First-principles data

trigonal ZrSi7C8 (#156) / PET-OMAD-S (machine-learned potential) / cell volume per atom: 11.0 Å3/atom
AlB7P8 (Pmm2), at 2 GPa / r2SCAN+D3(BJ) / calculated Eg: 0.21 eV
Hf2Se3S, sheet, +1.6% uniaxial strain along a shortest lattice vector, other dimensions held / PBE0@PBE / valence band maximum below the vacuum level: 6.43 eV
trigonal Te (#152) / vdW-DF-cx / bulk modulus: 37 GPa; vs measured: bulk modulus = 23 GPa (298 K)